crystal & symmetry & method & result & experiment \\
\hline
cubic rubidium cadmium nickel fluoride Rb$_{2}$CdNiF$_{6}$ & Fm$\bar{3}$m & r2SCAN+U & mean atoms-in-molecules (AIM) basin volume for Rb 23.2 Å3; mean atoms-in-molecules (AIM) basin volume for Cd 13.6 Å3; mean atoms-in-molecules (AIM) basin volume for Ni 8.7 Å3; mean atoms-in-molecules (AIM) basin volume for F 13.9 Å3 & - \\
tetragonal La$_{2}$Rh$_{3}$CuSn$_{4}$ intermetallic & P$\bar{4}$m2 & r2SCAN & colour parameter L* 74; CIELAB red-green coordinate a* -3; CIELAB b* 10; metric chroma C*$_{ab}$ 10 & - \\
hexagonal barium rhodium boride BaRh$_{6}$B$_{4}$ & P6/mmm & r2SCAN & Rh–B nearest-neighbor distance 2.15 Å; Ba–Rh nearest-neighbor distance 3.19 Å & - \\
tetragonal CrIrSbO$_{6}$ & P4$_{2}$nm & r2SCAN+U & Cr local moment 2.38 μ_B; Ir local moment -0.42 μ_B & - \\
hexagonal indium sulfide InS & P$\bar{6}$m2 & r2SCAN+rVV10 & effective mass of electrons 0.19 mₑ & InS (orthorhombic, Pnnm): electron mass 0.4 m_e \\
orthorhombic strontium germanide SrGe$_{2}$ & Pnma & r2SCAN & ratio of bulk modulus to shear modulus 1.64; compressional wave velocity 3.73 km/s; S-wave velocity V$_{S}$ 2.16 km/s; mean sound velocity v$_{m}$ 2.40 km/s; θ$_{Debye}$ 238 K; amorphous limit of the lattice thermal conductivity 0.50 W m⁻¹ K⁻¹ & - \\
tetragonal DyCoGa$_{5}$ intermetallic & P4/mmm & r2SCAN & Dy 5d partial density of states at the Fermi level per eV per Dy atom 0.28; Co 3d partial density of states at the Fermi level per eV per Co atom 0.50; Ga 4s partial density of states at the Fermi level per eV per Ga atom 0.030; Ga 4p partial density of states at the Fermi level per eV per Ga atom 0.16 & - \\
tetragonal yttrium cobalt antimonide YCoSb$_{2}$ & P4/nmm & r2SCAN & DOS at the Fermi level 0.37 per eV per atom & - \\
LiSi2B & P42/nmc & r2SCAN & electron effective mass for density of states calculations 2.4 mₑ; N$_{c}$ at 300 K 9.2e+19 per cm³; CB1–CB2 separation 0.00 eV; m$_{h}$* 0.28 mₑ; valence-band density-of-states effective mass 0.28 mₑ; VB effective density of states at 300 K 3.7e+18 per cm³ & - \\
orthorhombic Ag$_{5}$Au$_{2}$Bi intermetallic & Immm & HSE06 & calculated fundamental gap including spin–orbit effects 0.00 eV & - \\
hexagonal Zr$_{6}$SiAs$_{2}$ & P$\bar{6}$2m & r2SCAN & colour parameter L* 82; CIELAB red-green coordinate a* -3; CIELAB b* 23; metric chroma C*$_{ab}$ 24 & - \\
monoclinic potassium thallium osmium chloride KTl$_{2}$OsCl$_{8}$ & P2/m & r2SCAN+rVV10 & average volume per atom 28.8 Å^3/atom & - \\